Calculated properties

gaseous Si(O)HBr, name: bromohydridooxosilicon by ωB97M-V//ωB97X-D3(BJ) -> O 2p share of the orbital emptied by vertical ionization 82 %, Br 4p share of the orbital emptied by vertical ionization 9 %, H 1s share of the orbital emptied by vertical ionization 5 %, root-mean-square radius of the orbital emptied by vertical ionization 1.4 Å
gaseous GaCl(OH)2, name: chlorodihydroxogallium by ωB97M-V//ωB97X-D3(BJ) -> O 2p share of the orbital emptied by vertical ionization 99 %, root-mean-square radius of the orbital emptied by vertical ionization 1.7 Å
gaseous SnH(OMe)3, name: hydridotrimethoxotin by ωB97M-V//ωB97X-D3(BJ) -> O 2p share of the orbital emptied by vertical ionization 77 %, H 1s share of the orbital emptied by vertical ionization 14 %, C 2p share of the orbital emptied by vertical ionization 6 %, root-mean-square radius of the orbital emptied by vertical ionization 2.0 Å
gaseous SnF4(OMe2), name: (dimethyl ether)tetrafluorotin by ωB97M-V//ωB97X-D3(BJ) -> O 2p share of the orbital emptied by vertical ionization 62 %, H 1s share of the orbital emptied by vertical ionization 20 %, C 2p share of the orbital emptied by vertical ionization 10 %, F 2p share of the orbital emptied by vertical ionization 5 %, root-mean-square radius of the orbital emptied by vertical ionization 1.5 Å
gaseous YOCl, name: chlorooxoyttrium by ωB97M-V//ωB97X-D3(BJ) -> O 2p share of the orbital emptied by vertical ionization 77 %, Cl 3p share of the orbital emptied by vertical ionization 8 %, Y 4d share of the orbital emptied by vertical ionization 4 %, share of the orbital emptied by vertical ionization that lies outside the free atoms' occupied shells 6 %, root-mean-square radius of the orbital emptied by vertical ionization 1.5 Å
gaseous LaOBr, name: bromooxolanthanum by ωB97M-V//ωB97X-D3(BJ) -> O 2p share of the orbital emptied by vertical ionization 67 %, Br 4p share of the orbital emptied by vertical ionization 14 %, La 5d share of the orbital emptied by vertical ionization 6 %, La 5p share of the orbital emptied by vertical ionization 4 %, share of the orbital emptied by vertical ionization that lies outside the free atoms' occupied shells 6 %, root-mean-square radius of the orbital emptied by vertical ionization 1.8 Å